formula	case	theory	remark	max. bond angle N-Hf-Si [deg]
gaseous Hf(SiH3)(NMe2)3⁻	doublet, anion of: tris(dimethylamido)(silyl)hafnium	ωB97X-D3(BJ)	the ion is at best metastable	121